Computed values

VHfN in P4/nmm, #129 was studied in r2SCAN, where its ε1 at 633 nm equals 4.3 and its imaginary permittivity ε″ at 633 nm equals 12.
Within r2SCAN, Pd5Ga6 in Immm is found to have an ε1 at 633 nm of -8.2 and an imaginary permittivity ε″ at 633 nm of 15.
Al3Ru2NiZr2Hf in Amm2, #38 was studied in r2SCAN, where its ε1 at 633 nm equals 1.4 and its imaginary permittivity ε″ at 633 nm equals 24.
HfCo3B in Pm-3m was studied in r2SCAN, where its ε1 at 633 nm equals 8.7 and its imaginary permittivity ε″ at 633 nm equals 20.
Within r2SCAN, GaY8P3Se4 in R-3m, #166 is found to have an ε1 at 633 nm of 2.6 and an imaginary permittivity ε″ at 633 nm of 4.9.
InTi2HfB in P4/mmm, #123 was studied in r2SCAN, where its ε1 at 633 nm equals 17 and its imaginary permittivity ε″ at 633 nm equals 18.
Al3Ag2NiZr2Sc in Amm2, #38 was studied in r2SCAN, where its ε1 at 633 nm equals -0.86 and its imaginary permittivity ε″ at 633 nm equals 19.
In5AuLa in P4/mmm, #123 was studied in r2SCAN, where its ε1 at 633 nm equals -16 and its imaginary permittivity ε″ at 633 nm equals 24.
AuCo2Zr2 in P4/mbm, #127 was studied in r2SCAN, where its ε1 at 633 nm equals 6.3 and its imaginary permittivity ε″ at 633 nm equals 25.
Co2YAs2 in I4/mmm, #139 was studied in r2SCAN, where its ε1 at 633 nm equals 2.1 and its imaginary permittivity ε″ at 633 nm equals 14.
Ga3Ru4B2 in P4/mmm, #123 was studied in r2SCAN, where its ε1 at 633 nm equals 4.7 and its imaginary permittivity ε″ at 633 nm equals 16.
Within r2SCAN, In2Pd4Hf3 in P-3m1, #164 is found to have an ε1 at 633 nm of -0.98 and an imaginary permittivity ε″ at 633 nm of 14.
Within r2SCAN, GaNbIr2 in I4/mmm, #139 is found to have an ε1 at 633 nm of 15 and an imaginary permittivity ε″ at 633 nm of 24.
Al12Pd7La2 in P-6, #174 was studied in r2SCAN, where its ε1 at 633 nm equals -0.21 and its imaginary permittivity ε″ at 633 nm equals 20.
Within r2SCAN, Sn4Au2Pd2Sr3 in Immm, #71 is found to have an ε1 at 633 nm of -5.4 and an imaginary permittivity ε″ at 633 nm of 8.9.
YIrGa4 in Cmcm was studied in r2SCAN, where its ε1 at 633 nm equals -1.6 and its imaginary permittivity ε″ at 633 nm equals 24.